We ran PBEsol on monoclinic Ti<sub>8</sub>CN<sub>3</sub> [#10] (uniaxial [010] strain of +4.5%) and found that its atomic volume is 12.5 A^3/atom.

When tetragonal Ba<sub>2</sub>TaHfO<sub>6</sub> [#123] is calculated with MACE-MPA-0 (machine-learned potential), the bulk modulus is 156 GPa.

We ran PET-OMat-S (machine-learned potential) on monoclinic Rh<sub>3</sub>Co<sub>2</sub>Al<sub>5</sub> [#12] and found that its atomic volume is 12.8 A^3/atom.

When tetragonal ScTaO<sub>4</sub> [#115] (pressurized to 8 GPa) is calculated with GW (G0W0 from PBE), the theoretical E<sub>g</sub> (direct) is 4.337 eV.

We ran PBEsol on diamond (C) (uniaxial [001] strain of +4.5%) (remark: without LO-TO splitting) and found that its highest optical phonon frequency at Γ is 1267 1/cm. When unstrained C (diamond, Fd-3m) is measured, the highest zone-centre phonon is 1332 cm⁻¹ (single crystal, Raman).

When tetragonal K<sub>5</sub>Sr<sub>2</sub>As<sub>3</sub> [#139] is calculated with PBE0, the theoretical band-gap energy is 1.38 eV.

When a nanosheet of Sn<sub>3</sub>PbO<sub>4</sub> (+0.8% in-plane uniaxial strain perpendicular to the shortest lattice vector) is calculated with PBEsol, the mean nearest-neighbour (NN) spacing is 2.225 Å, the thickness between the outermost atoms is 2.429 Å, the min. Pb–1NN distance is 2.330 Å, the maximum distance from Pb to its first-shell neighbors is 2.330 Å and the in-plane transverse strain is -0.002 %.

We ran PBEsol on rhombohedral K<sub>4</sub>InTaCl<sub>12</sub> [#166] ((0001) in-plane biaxial strain of +3%) and found that its out-of-plane strain ε<sub>⊥</sub> for the (0001) orientation is -1.861 %.